First-principles data

r2SCAN+rVV10 on rescaled r2SCAN geometries predicts that C trapped at a vacancy in W [Pm-3n] (the lowest of the inequivalent W sites, C next to 6 W) (remark: not checked against measurements) has an Eb of interstitial C to the vacancy (no ZPE, Eb > 0 for attraction) of 1.91 eV and a trapping energy of interstitial carbon at the vacancy (positive if trapping is favourable, including r2SCAN zero-point energy) of 1.94 eV.
r2SCAN+rVV10 on rescaled r2SCAN geometries predicts that C trapped at a vacancy of Ir in IrO2 [P42/mnm] (C next to 3 O) (remark: not checked against measurements) has an Eb of interstitial C to the vacancy (no ZPE, Eb > 0 for attraction) of 5.40 eV and a trapping energy of interstitial carbon at the vacancy (positive if trapping is favourable, including r2SCAN zero-point energy) of 5.37 eV.